Calculated properties

Y7Pt2Se2 in Imm2 by r²SCAN => absorption of a small sphere in water (400 to 700 nm) 23 μm²/μm³, absorption of a small sphere in water (700 to 1350 nm) 6.9 μm²/μm³
Ca2Au5Si in I4mm, no. 107 by r²SCAN => absorption of a small sphere in water (400 to 700 nm) 26 μm²/μm³, absorption of a small sphere in water (700 to 1350 nm) 4.3 μm²/μm³
TiAgAl6 in P-6m2, no. 187 by r²SCAN => absorption of a small sphere in water (400 to 700 nm) 8.7 μm²/μm³, absorption of a small sphere in water (700 to 1350 nm) 3.4 μm²/μm³
NbCo2Ir in P4/mmm, no. 123 by r²SCAN => absorption of a small sphere in water (400 to 700 nm) 6.5 μm²/μm³, absorption of a small sphere in water (700 to 1350 nm) 2.3 μm²/μm³